DFT results

[r²SCAN+rVV10] (112) Ba5Ge3O surface (P4/ncc, no. 130): surface energy σ = 0.54 J/m2